Calculated properties

| Crystal | Symmetry | Case | Functional | Remark | Result |
|---|---|---|---|---|---|
| Bi-IV | Cmce | +3% uniaxial strain along [001] | PBEsol | doubtful | density of states within about 0.2 eV of the Fermi level 0.587 states/eV per atom; energy relative to the unstrained cell 4.630 meV/atom |
| intermetallic Au3Sn | No. 225 | - | SCAN | - | density of states within about 0.2 eV of the Fermi level 0.214 states/eV per atom |
| iridium platinum nickel silicide Ir2PtNiSi4 | No. 38 | - | r²SCAN | - | density of states within about 0.2 eV of the Fermi level 0.275 states/eV per atom |
| intermetallic PdZn | No. 59 | - | SCAN+rVV10 | - | density of states within about 0.2 eV of the Fermi level 0.301 states/eV per atom; mean Fermi velocity 8.829 10⁵ m/s |
| V3WCN2 | Imm2 | - | PBEsol | - | density of states within about 0.2 eV of the Fermi level 0.584 states/eV per atom |
| strontium rhodium cadmium nitride Sr2RhCdN | No. 123 | - | HSE06 | - | density of states within about 0.2 eV of the Fermi level 0.245 states/eV per atom |
| La3In2Ga | P-3m1 | +1.6% biaxial strain in the (11-20) plane, other dimensions held | mBEEF | - | density of states within about 0.2 eV of the Fermi level 0.566 states/eV per atom |
| tantalum sulfide TaS | No. 194 | - | PBEsol | - | density of states within about 0.2 eV of the Fermi level 0.608 states/eV per atom; mean Fermi velocity 6.163 10⁵ m/s; shear modulus (Hill average) 104.8 GPa; Young's modulus (Hill average) 270.9 GPa; elastic constant C11 293.9 GPa; elastic constant C12 171.1 GPa |
| intermetallic Cu5Al4 | No. 139 | [100] axis strained uniaxially by -2% | PBEsol | - | density of states within about 0.2 eV of the Fermi level 0.322 states/eV per atom; energy relative to the unstrained cell 1.146 meV/atom; uniaxial stress, positive in tension -1.973 GPa |
| magnesium gold cobalt carbide MgAu2CoC | No. 123 | - | HSE06 | doubtful: the run may have ended in a false, metastable or unconverged electronic or spin state | density of states within about 0.2 eV of the Fermi level 0.181 states/eV per atom; spin polarisation near the Fermi level -35.76 %; shear modulus (Hill average) 36.40 GPa; Young's modulus (Hill average) 99.48 GPa; elastic constant C11 235.6 GPa; elastic constant C12 77.04 GPa |
| intermetallic Zr2Co2Sn | No. 127 | [001] axis strained uniaxially by -1.5% | r²SCAN | - | density of states within about 0.2 eV of the Fermi level 0.685 states/eV per atom; energy relative to the unstrained cell 1.466 meV/atom; uniaxial stress, positive in tension -1.946 GPa |
| intermetallic PtAg2Au2 | No. 8 | - | HSE06 | - | density of states within about 0.2 eV of the Fermi level 0.248 states/eV per atom |
| Pt3Cu5 | Cmmm | - | PBEsol | - | density of states within about 0.2 eV of the Fermi level 0.587 states/eV per atom; shear modulus (Hill average) 65.41 GPa; Young's modulus (Hill average) 178.0 GPa; Poisson's ratio (Hill average) 0.361; longitudinal speed of sound in a polycrystal 4.533 km/s; transverse speed of sound in a polycrystal 2.116 km/s |
| intermetallic Ru2Co2Ag | No. 107 | - | MGGAC | - | density of states within about 0.2 eV of the Fermi level 0.960 states/eV per atom; spin polarisation near the Fermi level -19.67 %; largest spin moment on one atom 1.797 μB |
| TiRh | P4/mmm | - | HSEsol | - | density of states within about 0.2 eV of the Fermi level 0.747 states/eV per atom; mean Fermi velocity 5.588 10⁵ m/s |
| intermetallic TaTiRu3Co3 | No. 115 | - | PBEsol | - | density of states within about 0.2 eV of the Fermi level 1.206 states/eV per atom |
| Si2CGe | No. 26 | -1% biaxial strain parallel to (100) | HSE06 | - | density of states within about 0.2 eV of the Fermi level 0.021 states/eV per atom |
| intermetallic TaTiW4 | No. 12 | [010] axis strained uniaxially by +1.6% | vdW-DF-cx | - | density of states within about 0.2 eV of the Fermi level 0.689 states/eV per atom |
| Cu3SbTe4 | No. 121 | +3% biaxial strain parallel to (001) | optB88-vdW | - | density of states within about 0.2 eV of the Fermi level 0.390 states/eV per atom |
| nickel silicide Ni5Si | No. 12 | keeping the Cu5Si lattice | r²SCAN | - | density of states within about 0.2 eV of the Fermi level 0.925 states/eV per atom; spin polarisation near the Fermi level -54.08 %; largest spin moment on one atom 0.514 μB |
| intermetallic Zr3Rh2PdAl3 | No. 189 | - | TPSS | - | density of states within about 0.2 eV of the Fermi level 0.496 states/eV per atom |
| intermetallic Cu3Ni2AgIn2 | No. 160 | - | optB88-vdW | - | density of states within about 0.2 eV of the Fermi level 0.425 states/eV per atom |
| ordered Mg0.5Cd0.5 | No. 166 | - | LDA | - | density of states within about 0.2 eV of the Fermi level 0.367 states/eV per atom; mean Fermi velocity 12.39 10⁵ m/s; energy relative to the Pmma structure 69.68 meV/atom; shear modulus (Hill average) 22.88 GPa; Young's modulus (Hill average) 61.13 GPa; Poisson's ratio (Hill average) 0.336 |
| intermetallic SmPt2Zn2 | No. 123 | +1.6% biaxial strain in (110), no Poisson relaxation | PBEsol+U+SOC | - | density of states within about 0.2 eV of the Fermi level 0.875 states/eV per atom |